Computed values

amorphous Si37Ge29Te34 was studied in r²SCAN with HSE06's shift (remark: a learned potential made the glass; this method failed a lab check: Tauc gap, between like materials), where its calculated optical gap E$_{opt}$ from Tauc extrapolation equals 0.598 eV. a-Zr–Si–O (23 at.% Zr, 10.3 at.% Si and 66.7 at.% O) was studied in r²SCAN with HSE06's shift (remark: a learned potential made the glass), where its calculated optical gap E$_{opt}$ from Tauc extrapolation equals 5.287 eV and its index of refraction (n) for 633 nm light equals 1.984. Within r²SCAN with HSE06's shift, a-Ta–Si–Ti–O (20.1 at.% Ta, 5.1 at.% Si, 4.8 at.% Ti and 70 at.% O) (remark: a learned potential made the glass) is found to have a calculated optical gap E$_{opt}$ from Tauc extrapolation of 4.551 eV and an index of refraction (n) for 633 nm light of 2.062. a-Ge–Si–O (16.7 at.% Ge, 16.7 at.% Si and 66.7 at.% O) was studied in r²SCAN with HSE06's shift (remark: a learned potential made the glass), where its calculated optical gap E$_{opt}$ from Tauc extrapolation equals 5.573 eV and its index of refraction (n) for 633 nm light equals 1.536. Within r²SCAN with HSE06's shift, a-Si–Al–O (24.3 at.% Si, 10.9 at.% Al and 64.9 at.% O) (remark: a learned potential made the glass) is found to have a calculated optical gap E$_{opt}$ from Tauc extrapolation of 6.666 eV and an index of refraction (n) for 633 nm light of 1.502. a-Hf–Al–Zr–O (22.8 at.% Hf, 7.6 at.% Al, 4.2 at.% Zr and 65.4 at.% O) was studied in r²SCAN with HSE06's shift (remark: a learned potential made the glass), where its calculated optical gap E$_{opt}$ from Tauc extrapolation equals 5.437 eV and its index of refraction (n) for 633 nm light equals 2.026. amorphous Si82Mg18 oxide was studied in r²SCAN with HSE06's shift (remark: a learned potential made the glass), where its calculated optical gap E$_{opt}$ from Tauc extrapolation equals 6.744 eV and its index of refraction (n) for 633 nm light equals 1.504. a-Si–Nb–La–O (21.9 at.% Si, 8.7 at.% Nb, 1.6 at.% La and 67.8 at.% O) was studied in r²SCAN with HSE06's shift (remark: a learned potential made the glass), where its calculated optical gap E$_{opt}$ from Tauc extrapolation equals 4.924 eV and its index of refraction (n) for 633 nm light equals 1.646. Within r²SCAN with HSE06's shift, a-Hf–Si–Zr–O (22.3 at.% Hf, 8.7 at.% Si, 2.3 at.% Zr and 66.7 at.% O) (remark: a learned potential made the glass) is found to have a calculated optical gap E$_{opt}$ from Tauc extrapolation of 5.775 eV and an index of refraction (n) for 633 nm light of 1.935. a-Al–B–Si–Zr–O (15.1 at.% Al, 10.9 at.% B, 9.8 at.% Si, 1.9 at.% Zr and 62.3 at.% O) was studied in r²SCAN with HSE06's shift (remark: a learned potential made the glass), where its calculated optical gap E$_{opt}$ from Tauc extrapolation equals 6.170 eV and its index of refraction (n) for 633 nm light equals 1.580. Within r²SCAN with HSE06's shift, a-Zr–Hf–Y–Ti–O (19.5 at.% Zr, 5.5 at.% Hf, 5.5 at.% Y, 3.8 at.% Ti and 65.8 at.% O) (remark: a learned potential made the glass) is found to have a calculated optical gap E$_{opt}$ from Tauc extrapolation of 4.627 eV and an index of refraction (n) for 633 nm light of 2.186. Within r²SCAN with HSE06's shift, a-Ba–Si–Al–Mg–O (12.8 at.% Ba, 12.3 at.% Si, 10.7 at.% Al, 5.3 at.% Mg and 58.8 at.% O) (remark: a learned potential made the glass) is found to have a calculated optical gap E$_{opt}$ from Tauc extrapolation of 5.446 eV and an index of refraction (n) for 633 nm light of 1.665. Within r²SCAN with HSE06's shift, a-GeAsTe (atomic ratio Ge:As:Te = 36:18:46) (remark: a learned potential made the glass; this method failed a lab check: Tauc gap, between like materials) is found to have a calculated optical gap E$_{opt}$ from Tauc extrapolation of 0.521 eV. a-Si–Ca–O–N (26.4 at.% Si, 16.9 at.% Ca, 31.2 at.% O and 25.6 at.% N) was studied in r²SCAN with HSE06's shift (remark: a learned potential made the glass), where its calculated optical gap E$_{opt}$ from Tauc extrapolation equals 5.122 eV and its index of refraction (n) for 633 nm light equals 1.823. Within r²SCAN with HSE06's shift, a-Hf–Zr–La–O (21 at.% Hf, 7.2 at.% Zr, 6.2 at.% La and 65.6 at.% O) (remark: a learned potential made the glass) is found to have a calculated optical gap E$_{opt}$ from Tauc extrapolation of 5.360 eV and an index of refraction (n) for 633 nm light of 2.101. Within r²SCAN with HSE06's shift, amorphous Zr46Hf37Al17 oxide (remark: a learned potential made the glass) is found to have a calculated optical gap E$_{opt}$ from Tauc extrapolation of 5.362 eV and an index of refraction (n) for 633 nm light of 2.084. amorphous Al61Si23Y16 oxide was studied in r²SCAN with HSE06's shift (remark: a learned potential made the glass), where its calculated optical gap E$_{opt}$ from Tauc extrapolation equals 6.085 eV and its index of refraction (n) for 633 nm light equals 1.668. Within r²SCAN with HSE06's shift, a-Nb–La–Zr–O (11.6 at.% Nb, 11.3 at.% La, 10.3 at.% Zr and 66.7 at.% O) (remark: a learned potential made the glass) is found to have a calculated optical gap E$_{opt}$ from Tauc extrapolation of 4.614 eV and an index of refraction (n) for 633 nm light of 2.128. Within r²SCAN with HSE06's shift, amorphous Sb44As16Te40 (remark: a learned potential made the glass; this method failed a lab check: Tauc gap, between like materials) is found to have a calculated optical gap E$_{opt}$ from Tauc extrapolation of 0.481 eV. Within r²SCAN with HSE06's shift, a-Hf–Ta–O (18.4 at.% Hf, 12.8 at.% Ta and 68.8 at.% O) (remark: a learned potential made the glass) is found to have a calculated optical gap E$_{opt}$ from Tauc extrapolation of 4.937 eV and an index of refraction (n) for 633 nm light of 2.106. a-La–Hf–Zr–O (24.7 at.% La, 6.4 at.% Hf, 6.4 at.% Zr and 62.5 at.% O) was studied in r²SCAN with HSE06's shift (remark: a learned potential made the glass), where its calculated optical gap E$_{opt}$ from Tauc extrapolation equals 5.162 eV and its index of refraction (n) for 633 nm light equals 2.091. Within r²SCAN with HSE06's shift, a-InSiTe (atomic ratio In:Si:Te = 20:29:51) (remark: a learned potential made the glass; this method failed a lab check: Tauc gap, between like materials) is found to have a calculated optical gap E$_{opt}$ from Tauc extrapolation of 0.933 eV. a-Ge–Ti–O (18.7 at.% Ge, 14.7 at.% Ti and 66.7 at.% O) was studied in r²SCAN with HSE06's shift (remark: a learned potential made the glass), where its calculated optical gap E$_{opt}$ from Tauc extrapolation equals 4.585 eV and its index of refraction (n) for 633 nm light equals 1.928. a-GeSbTe (atomic ratio Ge:Sb:Te = 47:21:32) was studied in r²SCAN with HSE06's shift (remark: a learned potential made the glass; this method failed a lab check: Tauc gap, between like materials), where its calculated optical gap E$_{opt}$ from Tauc extrapolation equals 0.381 eV. Within r²SCAN with HSE06's shift, a-Ta–Hf–O (16.5 at.% Ta, 14.1 at.% Hf and 69.4 at.% O) (remark: a learned potential made the glass) is found to have a calculated optical gap E$_{opt}$ from Tauc extrapolation of 4.841 eV and an index of refraction (n) for 633 nm light of 2.098. Within r²SCAN with HSE06's shift, amorphous Hf56Si30Al14 oxide (remark: a learned potential made the glass) is found to have a calculated optical gap E$_{opt}$ from Tauc extrapolation of 5.569 eV and an index of refraction (n) for 633 nm light of 1.854.